Simulation summary

With LDA, we obtain for Si4C3Ge (Pm, #6) an average DOS within approximately ±0.4 eV of the Fermi level of 0.117 states/eV per atom.
With r2SCAN, we obtain for a substitutional F impurity at the O site in Y2CO (R-3m, #166) (1 in 7) (remark: doubtful: the average over energy may be far from the value at the Fermi level itself, and can even change the other way) an average DOS within approximately ±0.4 eV of the Fermi level of 0.096 states/eV per atom.